Calculated properties

Sr₃SbBO₃ [P6₃/mmc], V(B), in the growth that favours it most by r2SCAN with HSE06 band edges → defect formation energy at mid-gap 4.97 eV